First-principles data

At the r2SCAN+rVV10 with HSE06 band edges level, Pnma LaGaO3(100) on Pnnm CaBr2(010) shows a band offset VBM(LaGaO3) − VBM(CaBr2) of -0.892 eV and a band offset CBM(LaGaO3) − CBM(CaBr2) of -1.27 eV.
At the r2SCAN+rVV10 with HSE06 band edges level, Y3Al5O12 (110) on a LuNiSb (110) substrate shows a band offset VBM(Y3Al5O12) − VBM(LuNiSb) of -4.77 eV and a band offset CBM(Y3Al5O12) − CBM(LuNiSb) of 1.14 eV.
At the r2SCAN+rVV10 with HSE06 band edges level, KTaO3 (100) on an InP (100) substrate, fit 2 shows a band offset VBM(KTaO3) − VBM(InP) of -1.17 eV and a band offset CBM(KTaO3) − CBM(InP) of 0.877 eV.
According to r2SCAN+rVV10 with HSE06 band edges, P-62m SrP(10-10) on R-3m NaHoS2(10-14) (remark: 4f levels left out) has a band offset VBM(SrP) − VBM(NaHoS2) of 1.63 eV and a band offset CBM(SrP) − CBM(NaHoS2) of -0.342 eV.
According to r2SCAN+rVV10 with HSE06 band edges, P2O5 (100) on an InP (110) substrate has a band offset VBM(P2O5) − VBM(InP) of -5.46 eV and a band offset CBM(P2O5) − CBM(InP) of 0.766 eV.
According to r2SCAN+rVV10 with HSE06 band edges, rhombohedral BaTiO3 (11-20) on a CdSnP2 (110) substrate has a band offset VBM(BaTiO3) − VBM(CdSnP2) of -3.29 eV and a band offset CBM(BaTiO3) − CBM(CdSnP2) of -0.823 eV.
At the r2SCAN+rVV10 with HSE06 band edges level, Na3Sb (10-10) on an YCrO3 (110) substrate shows a band offset VBM(Na3Sb) − VBM(YCrO3) of 2.05 eV and a band offset CBM(Na3Sb) − CBM(YCrO3) of -1.49 eV.
According to r2SCAN+rVV10 with HSE06 band edges, Ar (111) on a Si (111) substrate, fit 4 has a band offset VBM(Ar) − VBM(Si) of -5.79 eV and a band offset CBM(Ar) − CBM(Si) of 3.51 eV.